Calculated properties

With DFT-PBE, we obtain for MgHg3O4 [Pm] (at 2 GPa) a calculated band-gap energy of 0.00 eV.

Calculations on ScBN2 [Cmm2, no. 35] with rev-vdW-DF2 yield a calculated band-gap energy of 0.00 eV.